First-principles data

1. Cl-doped Σ9 (114)[1-10] symmetric tilt grain boundary in bcc Mo, interstitial solute, 2.37×10¹⁴ atoms/cm²: r2SCAN closest Cl-Mo approach 2.35 Å, Bader charge qB of the Cl impurity -0.90 e, change in grain boundary normal expansion with respect to the clean boundary 0.27 Å
2. baddeleyite-type HfO2, Hf-vacancy-assisted migration of Hf-site Nb, path: the lowest for long-range travel along one line, charge -3: r2SCAN (remark: a rival form or path lies close; not checked against measurements) migration energy Em at ΔV/V0 = -1.5% (hydrostatic) 3.354 eV, migration energy Em at ΔV/V0 = +1.5% (hydrostatic) 3.152 eV, activation energy for migration under -2% biaxial strain in the (001) plane 3.300 eV, activation energy for migration under +2% biaxial strain in the (001) plane 3.276 eV, migration energy at -1% strain under uniaxial stress along [100] 3.337 eV, migration energy at +1% strain under uniaxial stress along [100] 3.181 eV
3. scandium-doped wurtzite AlN, 50% of cation sites, column-ordered along the c direction, unstrained Al24Sc24N48 supercell: HSE06 stiffened longitudinal acoustic velocity along c 8.03 km/s
4. the reaction NHNH* → 2 NH* on Rh(211): non-spin-polarized r²SCAN+rVV10//rev-vdW-DF2 (remark: the same calculation in rev-vdW-DF2 missed its lab check; these minima needn't be the lowest) Ea (forward, from the last local minimum before the TS) 0.478 eV, reverse barrier from the local minimum just after the transition state 1.328 eV
5. SiClN(CH3)2 on the Ni/Si-terminated NiSi(010) surface (b < a < c setting): rev-vdW-DF2 q_Bader(ads) -0.27 e, adsorption-induced work function change at a coverage of one adsorbate per 1.16 nm² -0.46 eV, harmonic ν_max of the adsorbate 3024 cm⁻¹
6. antiparallel-stacked ZrSe2 bilayer in the AbC AcB configuration, under +2% biaxial strain, stacking listed bottom to top, anions in uppercase: LDA (remark: not checked against measurements) calculated electronic band gap 0.39 eV
7. gas-phase reaction CoCp(CO) + C6H5OH → CoH(OC6H5)Cp(CO), second reactant: a molecular model of a phenolic hydroxyl; surface modeled: an oxidised carbon mask, or a resist: PW6B95-D3(BJ)//ωB97X-D3(BJ) (remark: not checked against measurements) activation enthalpy ΔH‡ at 298 K for the triplet pathway from isolated reactants 123.0 kJ mol⁻¹
8. trigonal Ni2Al3 [P-3m1], off-center F_Ni: r2SCAN (remark: not checked against measurements) defect formation energy relative to the lowest-energy F site at the Ni-rich limit where a native defect becomes spontaneous 0.00 eV, defect formation energy relative to the lowest-energy F site at the Al-rich limit where a native defect becomes spontaneous 0.00 eV, formation energy relative to the most stable F site, at the midpoint of the chemical potential range 0.00 eV
9. wurtzite GaN alloyed with Y at 4.17% of the cation sites, unstressed single-domain crystal, disorder represented by a single Ga46Y2N48 quasirandom cell: r2SCAN (remark: the same calculation in r2SCAN+rVV10 missed its lab check) piezoelectric modulus d33 3.3 pm/V, piezoelectric modulus d31 -1.6 pm/V, piezoelectric modulus d15 -3.3 pm/V, d33,f with in-plane substrate clamping, along c 2.35 pm/V
10. amorphous In-Ga-Zn oxide (In:Ga:Zn = 5:1:3), O atom (bonded to 3 In and 1 Zn at 1.86 to 2.33 Å), defect-free, quenched sample 3: HSE06 on r²SCAN geometries (remark: such values missed their lab check; a learned potential made the glass; the sign means little, as η is near 1) C_Q (e²qQ/h) of ¹⁷O -1.50 MHz
11. attack of aqueous F⁻, accompanied by NH4⁺, on SiO2 (modeled by the Si(OH)2F-OSi(OH)3 cluster) with rupture of the Si–O bond, 3 additional explicit water molecules, 1 M preassociated etchant, associative pathway: ωB97M-V/SMD//B3LYP-D4 (remark: this method missed its lab check) Gibbs free energy barrier at 25 °C (largest rise from the reactants or any preceding minimum) 59.3 kJ mol⁻¹, decadic logarithm of the Eyring–Polanyi rate per bond in s⁻¹ at 25 °C with the pre-formed etchant complex at 1 mol dm⁻³ 2.4
12. gas-phase reaction Ti(C5Me5)(NMe2)3 → Ti(C5Me5)(NMe2)2 + NMe2: PBE0-D3(BJ) reactant Ti-N distance to the leaving group 1.932 Å, Wiberg-Mayer bond order to the leaving group (total) 0.91, relaxed force constant of the bond that breaks 257 N/m, net charge on the dissociating ligand in the undissociated reactant from Bader analysis -0.54 e, vertical bond dissociation energy, electronic energy only 316 kJ mol⁻¹
13. Si(100)-(2×1):H (one H on each dimer atom) with 3.4 H per nm² replaced by I, cell area 1.18 nm²: r²SCAN+rVV10 (remark: this method missed its lab check on level shifts) highest occupied energy level in the top half of the slab with respect to vacuum -5.73 eV, lowest empty level of the top half of the slab, measured from vacuum -4.32 eV
14. tetragonal CuAl2 [I4/mcm], unsupported (110) film with a thickness of 0.99 nm, made, 9 atomic planes, both surfaces truncated at the Al plane 1.35 Å above the next Al plane, ordered array of 4.9 O adatoms per nm² on the upper surface, current in the [001] direction at 300 K: PBEsol on rescaled r²SCAN geometries (remark: not checked against measurements) ballistic conductance normalised to width 7.20 G₀/nm, Sharvin conductance per unit cross section GSh/A 0.563 ×10¹⁵ S/m², ballistic conductance per unit area relative to bulk 0.492, bulk-normalized conductivity (CRTA, same τ as bulk) 0.295, G_bal/G_bal,clean along the same crystal direction 0.607
15. pair of neutral Sr and Hf atoms in vacuum, vs. Ecm, classical scattering on the repulsive part of V(r), lowest state found: scalar-relativistic Hartree-Fock (remark: not checked against measurements) momentum-transport cross section for collisions at 100 eV 5.26 Å², momentum-transport cross section for collisions at 300 eV 3.28 Å², momentum-transport cross section for collisions at 1000 eV 1.82 Å², momentum-transport cross section for collisions at 3000 eV 1.01 Å²
16. surface reaction Mo(PF3)2(ad) → Mo(PF3)(ad) + PF3(ad) on Si-terminated MoSi2(10-11) (hexagonal phase): harmonic transition-state theory on rev-vdW-DF2 (remark: this method missed its lab check on barriers; only an estimate, as no saddle converged) log10 of the forward rate coefficient in s⁻¹ at 200 °C -0.8, log10 of the forward rate coefficient in s⁻¹ at 300 °C 1.7, log10 of the forward rate coefficient in s⁻¹ at 400 °C 3.5, log10 kb (s⁻¹ per site, unit coverages) at 300 °C 5.7
17. Ru(CH3C(CH)C(CH2)CH3)* → Ru* + CH3C(CH)C(CH2)CH3* on Ru(0001): optB88-vdW//rev-vdW-DF2 (remark: the same calculation in rev-vdW-DF2 missed its lab check) ETS − EIS, with the adsorbed reactant as initial state 0.27 eV
18. GaN, B on the Ga site (BGa), charge +1, spin 1/2, about C3v symmetry, nucleus: N with 4 Ga at 1.94 to 1.95 Å, 2.98 Å from the atom with the most spin, mean of 3 alike: HSE06 ¹⁴N isotropic hyperfine coupling constant 4.12 MHz, b(¹⁴N) in A∥ = a + 2b 2.45 MHz, ¹⁴N quadrupole coupling constant e²qQ/h 0.20 MHz, electric field gradient asymmetry parameter 0.45, net unpaired spin inside the atomic Voronoi polyhedron 0.042 electrons, integrated s spin density inside the atomic PAW sphere 0.002 electrons
19. amorphous TiO2 with 4.1 OH per 100 Å² of surface, MoO2Cl2 adsorbed on a full inhibitor layer of butylphosphonic acid (bound by BuPO3H2 + OH* → PC4H10O3* + H2O; 3.4 per nm²), less one molecule per cell,, supercell area of 1.46 nm²: transition-state theory on r²SCAN+rVV10 (remark: not checked against measurements; one patch of a glass that a learned potential made; the reference layer relaxed to a lower form; with estimated vibrations) Arrhenius activation energy of molecular desorption at 400 °C 0.86 eV, log10 of the attempt frequency for molecular desorption in s⁻¹ at 400 °C 17.9, 250 °C rate constant for desorption as the intact molecule, as log10(k/s⁻¹) 9.5, 400 °C rate constant for desorption as the intact molecule, as log10(k/s⁻¹) 11.4, 550 °C rate constant for desorption as the intact molecule, as log10(k/s⁻¹) 12.6
20. amorphous SiO2 with 4.1×10¹⁴ OH/cm², reaction O-H* + SiMe3Cl → O-SiMe3* + HCl (first ligand exchange), surface supercell of 1.45 nm²: RPBE//r²SCAN+rVV10 (remark: r2SCAN+rVV10 missed its lab check on barriers; one patch of a glass that a learned potential made; the reference surface relaxed to a lower form) energy barrier measured from the adsorbed state 1.31 eV, ΔETS with reactants at infinite separation as reference 1.46 eV, reverse activation energy from the adsorbed products 1.12 eV, maximum uphill energy along the full pathway through desorption, from any state to any later one 1.46 eV
21. tetragonal BaIr2P2 [I4/mmm], after r2SCAN structural relaxation: LAK + Boltzmann transport with a constant mean free path (remark: the same calculation in r2SCAN missed its lab check; a component's sign depends on the scattering that is assumed) ordinary Hall effect (OHE) coefficient in a weak a-axis magnetic field at 295 K (negative for electrons) -1.26 ×10⁻¹⁰ m³/C, normal Hall coefficient at 295 K in a weak magnetic field parallel to c (negative for n-type conduction) 0.226 ×10⁻¹⁰ m³/C, direction-averaged initial slope dρ_H/dB of the ordinary Hall resistivity at 295 K (negative if electron-like) -0.767 ×10⁻¹⁰ m³/C
22. H2O2/Si0.5Ge0.5(100) adsorption system, clean p(2×2) substrate with buckled dimers, coverage 0.82 per nm², reacted: split into OH (on Ge and Si) and OH (on Si), 1 O-O bond opened: ωB97M-V//r²SCAN+rVV10 (remark: the same calculation in r2SCAN+rVV10 missed its lab check; one random arrangement of the alloy; other products may be lower) reactive chemisorption energy, gas-phase reference (negative = exothermic) -6.45 eV
23. N_O defect in melt-quenched amorphous InGaZnO4 (quench rate: 3 K/ps), n-type limit (EF at the CBM), references ½N2 and ½O2: DD-PBE0 (remark: a learned potential made the glass; not checked against measurements, and a related check on crystals missed) root-mean-square deviation of the formation energy from its site average, charge +1 0.37 eV, root-mean-square deviation of the formation energy from its site average, charge -1 0.28 eV
24. an α-In2Se3-type monolayer of In2Se3, in a form with sixfold metals and the middle anion moved along a lattice vector, on the polar form's lattice: r2SCAN (remark: not checked against measurements) total energy minus that of the polar structure 55.99 meV per 5-atom cell